First-principles data

Calculations on an ordered substitutional alloy with Se occupying 1/16 of the Ge sites in Ge (germanium) (space group Fd-3m, #227) (cell formula Ge15Se, SG F-43m, charge 0, tensile axis [111], other σ_ij = 0) with r2SCAN yield a shortest Ge-Se distance (among the unstrained crystal's neighbours, at the highest stress) of 2.55 Å, a longest Ge-Se distance (among the unstrained crystal's neighbours, at the highest stress) of 3.41 Å, a shortest Ge-Ge distance (among the unstrained crystal's neighbours, at the highest stress) of 2.42 Å and a longest Ge-Ge distance (among the unstrained crystal's neighbours, at the highest stress) of 2.94 Å.